When zinc-blende BP [F-43m] is calculated with PBE, the crystallographic density D$_{x}$ is 2.945 g/cm³, the average nearest-neighbor distance ⟨d$_{NN}$⟩ is 1.971 Å, the lattice constant a is 4.551 Å and the ⟨d⟩ from the P site to its 4 NNs is 1.971 Å. In experiments on it, the density is 2.97 g/cm³ (cubic, theoretical density) and a = 4.537 Å (zinc blende). When CdZnO2 [Pmc21] is calculated with WC (remark: doubtful: so small a gap may close between the k-points), the calculated E$_{g}$ is 0.09 eV. When PtGe [F-43m] is calculated with PBE (remark: without LO-TO splitting), the ω$_{max}$(Γ) is 222 cm-1. When MnZnF4 [I41/a] is calculated with PBE (remark: not the ground state), the average volume per atom is 12.2 Å³/atom. We ran B3LYP on CdIn$_{2}$Se$_{4}$ (cadmium indium selenide) [I$\bar{4}$2m] (under 3 GPa) and found that its calculated direct band gap is 1.839 eV. Experimentally, CdIn2Se4 (β) at ambient pressure has a smallest direct gap of 1.49 eV (300 K, absorption). We ran HSEsol on La2PbHfO6 [R-3] (at 8 GPa) and found that its calculated E$_{g}$ is 2.97 eV. When Co$_{2}$CSe [Pmn2$_{1}$] is calculated with revPBE (remark: doubtful: it includes the strain energy of another functional's geometry), the formation energy is 0.21 eV per atom. When CoIrGeSi [P2$_{1}$] (uniaxial ε_[100] = +1.5%, ε$_{⊥}$ = 0) is calculated with PBE, the strain-induced change in total energy is 1.396 meV per atom and the stress along the uniaxial loading direction (positive for tension) is 2.195 GPa.